Computed values

According to r2SCAN-D4//ωB97X-D3(BJ), the gas-phase dissociative electron attachment e⁻ + SnH3(hmds) → SnH2(hmds) + H⁻ (hmds: bis(trimethylsilyl)amido) (remark: not checked against measurements) has a reaction threshold energy from thermochemistry at 0 K of 2.30 eV.